{"formula": "W3MoO12", "sg": "P4", "case": "-1% biaxial strain in the (001) plane", "xc": "PET-OMAD-S (machine-learned potential)", "total energy per atom referenced to zero strain [meV/atom]": 1.301, "half-trace of the in-plane stress tensor (compression negative) [GPa]": -1.567}
{"formula": "Ge5Si7", "sg": "Cm", "case": "biaxially strained by +1% in the (001) plane", "xc": "MACE-MPA-0 (machine-learned potential)", "total energy per atom referenced to zero strain [meV/atom]": 1.726, "half-trace of the in-plane stress tensor (compression negative) [GPa]": 1.277}
{"formula": "In6Ga2Te7S", "sg": "Amm2", "case": "-2% uniaxial strain along [100]", "xc": "GGA-PBEsol", "total energy per atom referenced to zero strain [meV/atom]": 2.378, "uniaxial stress (+ tensile, − compressive) [GPa]": -1.299}
{"formula": "ordered Ta0.25Nb0.75Co2", "sg": "R3m", "case": "biaxially strained by -1.5% in the (0001) plane", "xc": "CHGNet 0.3.0 (machine-learned potential)", "total energy per atom referenced to zero strain [meV/atom]": 4.310, "half-trace of the in-plane stress tensor (compression negative) [GPa]": -3.651}
{"formula": "TiGeSiO6", "sg": "P2", "case": "-3% uniaxial strain parallel to [010]", "xc": "GGA-PBEsol", "total energy per atom referenced to zero strain [meV/atom]": 2.798, "uniaxial stress (+ tensile, − compressive) [GPa]": -1.678}
{"formula": "Ge2BiSb3Te8", "sg": "R3m", "case": "biaxially strained by +0.75% in the (0001) plane", "xc": "optB88-vdW", "total energy per atom referenced to zero strain [meV/atom]": 0.749, "half-trace of the in-plane stress tensor (compression negative) [GPa]": 0.478}
{"formula": "InGaAsSb", "sg": "Pmm2", "case": "+1.2% uniaxial strain parallel to [100]", "xc": "PET-OMAD-S (machine-learned potential)", "total energy per atom referenced to zero strain [meV/atom]": 0.869, "uniaxial stress (+ tensile, − compressive) [GPa]": 0.816}
{"formula": "PtNi3Ge4", "sg": "Pmc21", "case": "+3% uniaxial strain parallel to [100]", "xc": "DFT-LDA", "remark": "doubtful", "total energy per atom referenced to zero strain [meV/atom]": 4.214}
{"formula": "Sc2PbS4", "sg": "Pnma", "case": "+2% uniaxial strain along [001]", "xc": "GGA-PBE", "total energy per atom referenced to zero strain [meV/atom]": 2.289, "uniaxial stress (+ tensile, − compressive) [GPa]": 1.737}
{"formula": "aluminum diboride", "sg": "P6/mmm", "case": "-4.5% biaxial strain parallel to (0001), zero out-of-plane strain", "xc": "MACE-MPA-0 (machine-learned potential)", "total energy per atom referenced to zero strain [meV/atom]": 82.82, "half-trace of the in-plane stress tensor (compression negative) [GPa]": -39.86}
{"formula": "rhombohedral aluminum carbide", "case": "biaxially strained by +4.5% in the (11-20) plane", "xc": "MACE-MPA-0+D3(BJ) (machine-learned potential)", "total energy per atom referenced to zero strain [meV/atom]": 42.92, "half-trace of the in-plane stress tensor (compression negative) [GPa]": 12.80}
{"formula": "MoB-type tungsten monoboride", "case": "-1% uniaxial strain parallel to [110]", "xc": "SevenNet-0 (machine-learned potential)", "total energy per atom referenced to zero strain [meV/atom]": 0.307, "uniaxial stress (+ tensile, − compressive) [GPa]": -0.909}
{"formula": "cesium silver antimony chloride double perovskite", "sg": "Fm-3m", "case": "+5.4% [110]/[001] shear strain", "xc": "BLYP", "total energy per atom referenced to zero strain [meV/atom]": 2.341, "shear component of the stress tensor [GPa]": 0.397}
{"formula": "zinc blende gallium antimonide", "sg": "F-43m", "case": "-2.4% strain along the [001] axis, no transverse cell relaxation", "xc": "PBE+D3", "total energy per atom referenced to zero strain [meV/atom]": 3.349, "uniaxial stress (+ tensile, − compressive) [GPa]": -1.841}
{"formula": "HfSiC2", "sg": "P3m1", "case": "biaxially strained by -1.5% in the (11-20) plane", "xc": "r²SCAN", "total energy per atom referenced to zero strain [meV/atom]": 6.652, "half-trace of the in-plane stress tensor (compression negative) [GPa]": -5.434}
{"formula": "Fe2Co", "sg": "Fmmm", "case": "-1.5% biaxial strain in the (010) plane", "xc": "MEAM (force field)", "total energy per atom referenced to zero strain [meV/atom]": 6.805, "half-trace of the in-plane stress tensor (compression negative) [GPa]": -6.529}
{"formula": "Ni3Zn3Sn2", "sg": "Pmm2", "case": "-2% uniaxial strain parallel to [001]", "xc": "MACE-MPA-0 (machine-learned potential)", "total energy per atom referenced to zero strain [meV/atom]": 1.113, "uniaxial stress (+ tensile, − compressive) [GPa]": -1.245}
{"formula": "PtNi7Si8", "sg": "Cm", "case": "+3% strain along the [010] axis, no transverse cell relaxation", "xc": "MACE-MPA-0 (machine-learned potential)", "total energy per atom referenced to zero strain [meV/atom]": 5.768, "uniaxial stress (+ tensile, − compressive) [GPa]": 4.817}
{"formula": "titanium dioxide", "sg": "P3221", "case": "biaxially strained by +0.8% in the (0001) plane", "xc": "Buckingham (force field)", "total energy per atom referenced to zero strain [meV/atom]": 0.313, "half-trace of the in-plane stress tensor (compression negative) [GPa]": 0.287}
{"formula": "ordered PbS0.5Se0.5", "sg": "R-3m", "case": "biaxially strained by +1.2% in the (10-10) plane", "xc": "GGA-PBE", "total energy per atom referenced to zero strain [meV/atom]": 2.128, "half-trace of the in-plane stress tensor (compression negative) [GPa]": 0.988}
{"formula": "Ba2CdB6O12", "sg": "R-3", "case": "+1.5% [1-100]/[0001] shear strain", "xc": "SevenNet-l3i5 (machine-learned potential)", "total energy per atom referenced to zero strain [meV/atom]": 0.089, "shear component of the stress tensor [GPa]": 0.149}
{"formula": "Co3Pd4Ni3", "sg": "Cm", "case": "-2.4% strain along the [100] axis, no transverse cell relaxation", "xc": "EAM (force field)", "total energy per atom referenced to zero strain [meV/atom]": 4.887, "uniaxial stress (+ tensile, − compressive) [GPa]": -5.199}
{"formula": "TiSnS4", "sg": "Imma", "case": "+1% uniaxial strain parallel to [001]", "xc": "DFT-LDA", "total energy per atom referenced to zero strain [meV/atom]": 0.305, "uniaxial stress (+ tensile, − compressive) [GPa]": 0.498}
{"formula": "InGaNAs", "sg": "P3m1", "case": "biaxially strained by -1% in the (11-20) plane", "xc": "MACE-MPA-0 (machine-learned potential)", "total energy per atom referenced to zero strain [meV/atom]": 1.486, "half-trace of the in-plane stress tensor (compression negative) [GPa]": -1.231}
{"formula": "BaCaCr2O6", "sg": "P4/mmm", "case": "-1% biaxial strain in the (001) plane", "xc": "MACE-MPA-0 (machine-learned potential)", "remark": "not the ground state", "total energy per atom referenced to zero strain [meV/atom]": 1.761, "half-trace of the in-plane stress tensor (compression negative) [GPa]": -2.358}
{"formula": "L10 NiFe", "sg": "P4/mmm", "case": "-1.2% biaxial strain in the (001) plane", "xc": "MEAM (force field)", "total energy per atom referenced to zero strain [meV/atom]": 3.760, "half-trace of the in-plane stress tensor (compression negative) [GPa]": -4.460}
{"formula": "ZrTi2GeO8", "sg": "P2", "case": "+1.5% uniaxial strain parallel to [010]", "xc": "GGA-PBE", "total energy per atom referenced to zero strain [meV/atom]": 1.265, "uniaxial stress (+ tensile, − compressive) [GPa]": 2.264}
{"formula": "AgCuAl2", "sg": "Pmm2", "case": "+1.5% uniaxial strain parallel to [001]", "xc": "MACE-MPA-0 (machine-learned potential)", "total energy per atom referenced to zero strain [meV/atom]": 0.871, "uniaxial stress (+ tensile, − compressive) [GPa]": 1.182}
{"formula": "Cu4InGa3O8", "sg": "P-3m1", "case": "+1.5% biaxial strain in the (0001) plane", "xc": "SevenNet-l3i5 (machine-learned potential)", "total energy per atom referenced to zero strain [meV/atom]": 3.690, "half-trace of the in-plane stress tensor (compression negative) [GPa]": 3.198}
{"formula": "In5Cl9", "sg": "R-3c", "case": "biaxially strained by -1.2% in the (0001) plane", "xc": "PET-OMAD-S (machine-learned potential)", "total energy per atom referenced to zero strain [meV/atom]": 0.859, "half-trace of the in-plane stress tensor (compression negative) [GPa]": -0.465}
{"formula": "strontium zirconate", "sg": "Cmcm", "case": "biaxially strained by -1.5% in the (001) plane", "xc": "rigid-ion Morse (force field)", "total energy per atom referenced to zero strain [meV/atom]": 6.541, "half-trace of the in-plane stress tensor (compression negative) [GPa]": -5.102}
{"formula": "BaYAs", "sg": "I4/mmm", "case": "biaxially strained by +2% in the (110) plane", "xc": "PET-OMAD-S (machine-learned potential)", "total energy per atom referenced to zero strain [meV/atom]": 8.626, "half-trace of the in-plane stress tensor (compression negative) [GPa]": 2.462}